Calculated properties

| crystal | system | method | remark | result |
|---|---|---|---|---|
| low-density amorphous InGaZnO<sub>4</sub> (5.53 g/cm³) | Ga atom (bonded to 5 O at 1.81 to 2.28 Å), sample 7, generated by quenching, no defect introduced | LAK on r2SCAN geometries | such values missed their lab check; a learned potential made the glass | ⁷¹Ga C_Q -16.9 MHz |
| amorphous In-Ga oxide (In:Ga = 1:1) | Ga atom (bonded to 4 O at 1.81 to 1.97 Å), defect-free, quenched sample 3 | DFT-r2SCAN | such values missed their lab check; a learned potential made the glass | ⁷¹Ga C_Q 29.9 MHz; electric field gradient asymmetry parameter 0.19 |
| amorphous Ga<sub>2</sub>O<sub>3</sub> (a-Ga<sub>2</sub>O<sub>3</sub>) | Ga atom (with a share of the trapped electrons; neighbours O at 1.87, 1.91 and 1.95 Å; nearest metal Ga at 2.52 Å; 1.26 Å from the defect) at an O vacancy (charge 0; the missing O was bonded to 3 Ga; nearest metals Ga at 1.3 Å, Ga at 1.7 Å, Ga at 2.4 Å, Ga at 3.3 Å and Ga at 3.7 Å) | DFT-r2SCAN | such values missed their lab check; a learned potential made the glass; the sign means little, as η is near 1 | ⁷¹Ga C_Q 25.0 MHz; electric field gradient asymmetry parameter 0.93 |
| non-crystalline In–Ga–Zn oxide with [In]:[Ga]:[Zn] = 2:1:2 | Ga atom (bonded to 4 O; 3.31 Å from the defect) at interstitial H (charge -1; as a hydroxyl; nearest metals Zn at 2.6 Å, In at 2.7 Å, In at 2.7 Å, In at 2.8 Å and Zn at 3.0 Å) | DFT-r2SCAN | such values missed their lab check; a learned potential made the glass; metals trap two of the electrons, and in HSE06 such forms are almost never as stable as charge +1; includes a lasting rearrangement of the glass | ⁷¹Ga C_Q -16.8 MHz; electric field gradient asymmetry parameter 0.55 |
| non-crystalline In–Ga–Zn oxide with [In]:[Ga]:[Zn] = 1:2:1 | Ga atom (neighbours O at 1.84, 1.87, 2.02 and 2.08 Å; H at 1.60 Å; nearest metal Ga at 3.08 Å; 1.6 Å from the defect) at interstitial H (charge -1; as H on metal; nearest metals Ga at 1.6 Å, Ga at 2.4 Å, Ga at 2.7 Å, Ga at 2.8 Å and Zn at 3.4 Å) | DFT-r2SCAN | such values missed their lab check; a learned potential made the glass; usually not the lowest form at this charge; the sign means little, as η is near 1 | ⁷¹Ga C_Q 19.7 MHz; electric field gradient asymmetry parameter 0.95 |
| amorphous indium gallium oxide with an atomic In:Ga ratio of 3:1 | Ga atom (bonded to 4 O at 1.83 to 1.91 Å) (the lower in coupling of 2 such), sample 3, generated by quenching, no defect introduced | r2SCAN with semicore states | such values missed their lab check; a learned potential made the glass; the sign means little, as η is near 1 | ⁷¹Ga C_Q -9.9 MHz |
| non-crystalline In–Ga–Zn oxide with [In]:[Ga]:[Zn] = 3:1:2 | Ga atom (bonded to 5 O; 2.40 Å from the defect) at an O vacancy (charge +2; the missing O was bonded to 2 In and 1 Ga; nearest metals Ga at 2.4 Å, In at 2.6 Å, Ga at 3.2 Å, In at 3.3 Å and Zn at 3.4 Å) | LAK on r2SCAN geometries | such values missed their lab check; a learned potential made the glass | ⁷¹Ga C_Q -14.7 MHz |
| amorphous indium gallium oxide with an atomic In:Ga ratio of 2:1 | Ga atom (bonded to 5 O; 3.05 Å from the defect) at interstitial H (charge -1; as a hydroxyl; nearest metals In at 2.4 Å, In at 2.6 Å, In at 2.7 Å, In at 2.8 Å and Ga at 3.1 Å) | LAK on r2SCAN geometries | such values missed their lab check; a learned potential made the glass; metals trap two of the electrons, and in HSE06 such forms are almost never as stable as charge +1 | ⁷¹Ga C_Q 15.5 MHz |